DFT results

When a free-standing (110) slab of tetragonal (P42/nmc) ZrO2 with 6 cation layers (Miller indices referred to a 3.6 × 3.6 × 5.2 Å cell, under +3% biaxial strain, clean surfaces, symmetry-constrained) is calculated with PBEsol on r²SCAN+rVV10 geometries (remark: not checked against measurements), the energy of the equally strained crystal that it was cut from relative to the bulk monoclinic (P21/c) phase without strain is 161.9 meV per cation.
When an isolated slab with 6 metal-atom layers built from bulk ferroelectric Pca21 HfO2 in the (100) orientation (polar c direction, ε∥ = +3% (biaxial), both faces bare) is calculated with HSE06 on r²SCAN+rVV10 geometries (remark: not checked against measurements), the energy of the equally strained crystal that it was cut from relative to the bulk monoclinic (P21/c) phase without strain is 154.8 meV per cation.